Simulation summary

HfZrSe₄ (P2₁/m), 2D form, 1-layer-thick film; LDA; conduction band minimum below the vacuum level 5.3 eV
Na₃AsS₄ (P4̄2₁c), (001) facet, film thickness 10.8 Å; GGA-PBEsol; conduction band minimum below the vacuum level 4.2 eV
BaCu₂S₂ (I4/mmm), (100) facet, film thickness 5.8 Å; rev-vdW-DF2; conduction band minimum below the vacuum level 3.7 eV
InGaSe₂ (Cm), 2D form, 2-layer; PBE+rVV10L; conduction band minimum below the vacuum level 4.4 eV
KGaF₄ (I4̄m2), (100) facet, film thickness 11.2 Å; HSE; conduction band minimum below the vacuum level 3.0 eV
HfO₂ (P4₂/nmc), (100) facet, film thickness 7.1 Å; HSE06@PBE; conduction band minimum below the vacuum level 1.4 eV [observed: HfO2 (phase not stated): electron affinity = 2.5 eV]
In₂AlAs₃ (I4̄m2), (100) facet, film thickness 6.3 Å; HSEsol; conduction band minimum below the vacuum level 4.6 eV
Al₂PAs (P4̄m2), (100) facet, film thickness 9.9 Å; PBE+D3; conduction band minimum below the vacuum level 4.6 eV